Within r²SCAN, the (011) surface of LaCo5 (Imma) (ending in Co over Co and 4 Co) is found to have a work function Φ of 4.9 eV.

Within r²SCAN, AsMgPt₅(1 0 0) (P4/mmm, No. 123) (terminated by half a plane of MgPt₂, with Pt₃As beneath) is found to have a work function Φ of 4.8 eV.

GeNb₂Sb₂Si(1 0 0) (P-4m2, No. 115) (terminated by half a plane of NbGeSb, with NbSiSb beneath) was studied in r²SCAN, where its work function Φ equals 4.5 eV.

Within r²SCAN, B₂C₂Lu(1 0 1) (P4/mbm, No. 127) (terminated by half a plane of Lu, with BC beneath) is found to have a work function Φ of 3.1 eV.

Within r²SCAN, In₂LiRu(1 1 0) (Fm-3m, No. 225) (In2LiRu-terminated, with In2LiRu beneath) is found to have a work function Φ of 4.2 eV.

CoFeSn₄(1 0 1) (I422, No. 97) (Sn-terminated, with Fe beneath) was studied in r²SCAN, where its work function Φ equals 4.2 eV.

Within r²SCAN, the (010) surface of Mo3Cr2MnB4 (Amm2) (ending in Mo over 2 Cr) is found to have a work function Φ of 4.6 eV.

Within r²SCAN, NbSbSi(1 0 0) (P4/nmm, No. 129) (NbSbSi-terminated, with NbSbSi beneath) is found to have a work function Φ of 4.3 eV.

Within r²SCAN, BFeNb(11-21) (P-62m, No. 189) (FeB-terminated, with Nb beneath) is found to have a work function Φ of 4.4 eV.

MgOScY₂(0 0 1) (P4/mmm, No. 123) (ScMg-terminated, with Y₂O beneath) was studied in r²SCAN, where its work function Φ equals 2.9 eV.

Within r²SCAN, Ca₂FeO₆Pt(0 1 0) (P2₁/c, No. 14) (terminated by 2 O, with Ca beneath) is found to have a work function Φ of 5.7 eV.

Within r²SCAN, Pt₄Si₂Sr₃(1 0 0) (C2/m, No. 12) (terminated by half a plane of Sr, with Sr and PtSi beneath) is found to have a work function Φ of 2.3 eV.

Co₁₃La₆Sn(1 0 1) (I4/mcm, No. 140) (La-terminated, with Co and LaCo beneath) was studied in r²SCAN, where its work function Φ equals 2.5 eV.

Within r²SCAN, CaRh₂Si₂(1 0 1) (I4/mmm, No. 139) (terminated by half a plane of Ca, with Rh beneath) is found to have a work function Φ of 3.0 eV.

Within r²SCAN, FePd₅(1 1 0) (Cmmm, No. 65) (terminated by half a plane of Fe, with Pd beneath) is found to have a work function Φ of 4.5 eV.

B₂MnMo₂(1 1 0) (P4/mbm, No. 127) (terminated by half a plane of B, with Mo₂B₂ beneath) was studied in r²SCAN, where its work function Φ equals 4.9 eV.

The (0001) surface of ZrAuGa (P-6m2) (ending in Zr over Au) was studied in r²SCAN, where its work function Φ equals 3.0 eV.

Within r²SCAN, the (0001) surface of Sc3Mg2In (P-3m1) (ending in half a plane of Mg over Sc) is found to have a work function Φ of 3.3 eV.

B₄Ir₄Sr(1 3 0) (P4₂/n, No. 86) (B-terminated, with B and Ir beneath) was studied in r²SCAN, where its work function Φ equals 4.3 eV.

Ga₅RhU(1 0 0) (P4/mmm, No. 123) (URhGa₂-terminated, with 3 Ga beneath) was studied in r²SCAN, where its work function Φ equals 3.9 eV.

Within r²SCAN, the (100) surface of Heusler ScPd2Sn (Fm-3m) (ending in half a plane of Pd over ScSn) is found to have a work function Φ of 4.2 eV.

Within r2SCAN+rVV10, the (001) surface of Cu2GaAlTe4 (I-4) (ending in Ga (out of CuGa) over 2 Te) is found to have a work function Φ of 4.7 eV.

CaIr₂Si₂(1 0 1) (I4/mmm, No. 139) (terminated by half a plane of Ca, with Ir beneath) was studied in r²SCAN, where its work function Φ equals 3.1 eV.

Within r²SCAN, O₁₅Sc₁₆(0001) (R-3m, No. 166) (terminated by half a plane of O, with 4 Sc beneath) is found to have a work function Φ of 4.0 eV.

Within r²SCAN, the (111) surface of SrLaPd4 (F-43m) (ending in Sr over 3 Pd) is found to have a work function Φ of 2.3 eV.

Within r²SCAN, Al₈NiSc₂(1 0 0) (P4/mmm, No. 123) (terminated by 5 Al, with Sc₂NiAl₃ beneath) is found to have a work function Φ of 4.5 eV.

O₈TaTi₃(0 0 1) (P2, No. 3) (terminated by 2 O, with Ti and Ta beneath) was studied in r²SCAN, where its work function Φ equals 4.2 eV.

Within r²SCAN, C15 EuPt₂(1 1 0) (EuPt-terminated, with Pt beneath) is found to have a work function Φ of 3.0 eV.

Within r²SCAN, Al₈GdMn₄(1 0 0) (I4/mmm, No. 139) (GdAl₄-terminated, with Al beneath) is found to have a work function Φ of 4.2 eV.

IrMgPdSn(1 1 0) (F-43m, No. 216) (IrMgPdSn-terminated, with IrMgPdSn beneath) was studied in r²SCAN, where its work function Φ equals 4.4 eV.

Within r²SCAN, the (0001) surface of PbTaS2 (P63/mmc) (ending in S over Ta) is found to have a work function Φ of 5.9 eV.

anti-Th3P4-type Sb₃Y₄(1 1 0) (Y-terminated, with Sb beneath) was studied in r2SCAN+rVV10, where its work function Φ equals 3.3 eV.